Computed values

With transition-state theory on PBEsol with r2SCAN+rVV10's prefactor, we obtain for one Ir adatom on strained Cu(100) (εxx = εyy = +3%) (remark: not checked against measurements) a rate per path of hopping in the easiest direction (25 °C) of 1.2e-09 s⁻¹, a rate per path of hopping in the easiest direction (100 °C) of 2.4e-05 s⁻¹, a rate per path of hopping in the easiest direction (250 °C) of 1.9 s⁻¹ and a rate per path of hopping in the easiest direction (400 °C) of 1000 s⁻¹.
With transition-state theory on RPBE with r2SCAN+rVV10's prefactor, we obtain for a single Mo adatom on Ta(110) (remark: the same calculation in r2SCAN+rVV10 missed its lab check on barriers) a rate per path of hopping in the easiest direction (25 °C) of 140 s⁻¹, a rate per path of hopping in the easiest direction (100 °C) of 16000 s⁻¹, a rate per path of hopping in the easiest direction (250 °C) of 3.8e+06 s⁻¹ and a rate per path of hopping in the easiest direction (400 °C) of 7.7e+07 s⁻¹.
With transition-state theory on RPBE with r2SCAN+rVV10's prefactor, we obtain for a single adsorbed Mo atom on Mo(110) surface-alloyed with Ru to 25% of the top layer (remark: not checked against measurements; the added element's arrangement is assumed) a rate per path of hopping in the easiest direction (25 °C) of 0.016 s⁻¹, a rate per path of hopping in the easiest direction (100 °C) of 11 s⁻¹, a rate per path of hopping in the easiest direction (250 °C) of 20000 s⁻¹ and a rate per path of hopping in the easiest direction (400 °C) of 1.3e+06 s⁻¹.
With transition-state theory on PBEsol with r2SCAN+rVV10's prefactor, we obtain for the Ru adatom on pseudomorphic 2 ML Pt/Ir(111) (remark: not checked against measurements; the added element's arrangement is assumed) a rate per path of hopping in the easiest direction (25 °C) of 2e+09 s⁻¹, a rate per path of hopping in the easiest direction (100 °C) of 8.4e+09 s⁻¹, a rate per path of hopping in the easiest direction (250 °C) of 4.2e+10 s⁻¹ and a rate per path of hopping in the easiest direction (400 °C) of 1e+11 s⁻¹.
With transition-state theory on PBEsol with r2SCAN+rVV10's prefactor, we obtain for an individual Ag atom on the (0001) surface of Ru (remark: the same calculation in r2SCAN+rVV10 missed its lab check on barriers; only a scale, as the barrier is under 3 kT) a rate per path of hopping in the easiest direction (25 °C) of 6.1e+10 s⁻¹, a rate per path of hopping in the easiest direction (100 °C) of 1.1e+11 s⁻¹, a rate per path of hopping in the easiest direction (250 °C) of 2.2e+11 s⁻¹ and a rate per path of hopping in the easiest direction (400 °C) of 3.1e+11 s⁻¹.
Calculations on a single Pt_ad on Si(111) with all top-layer Si atoms singly H-terminated with transition-state theory on r2SCAN+rVV10 (remark: this method missed its lab check on barriers; it lies within the top layers, so is no ordinary adatom) yield a rate per path of hopping in the easiest direction (25 °C) of 0.0037 s⁻¹, a rate per path of hopping in the easiest direction (100 °C) of 3.2 s⁻¹, a rate per path of hopping in the easiest direction (250 °C) of 7300 s⁻¹ and a rate per path of hopping in the easiest direction (400 °C) of 530000 s⁻¹.
Calculations on a single Si adatom on W(110) with transition-state theory on RPBE with r2SCAN+rVV10's prefactor (remark: the same calculation in r2SCAN+rVV10 missed its lab check on barriers) yield a rate per path of hopping in the easiest direction (25 °C) of 0.93 s⁻¹, a rate per path of hopping in the easiest direction (100 °C) of 340 s⁻¹, a rate per path of hopping in the easiest direction (250 °C) of 280000 s⁻¹ and a rate per path of hopping in the easiest direction (400 °C) of 1.2e+07 s⁻¹.
Calculations on a single Mo adatom on Al(111) with transition-state theory on r2SCAN+rVV10 (remark: this method missed its lab check on barriers; functionals disagree on its spin; only a scale, as the barrier is under 3 kT) yield a rate per path of hopping in the easiest direction (250 °C) of 3.2e+11 s⁻¹ and a rate per path of hopping in the easiest direction (400 °C) of 5.4e+11 s⁻¹.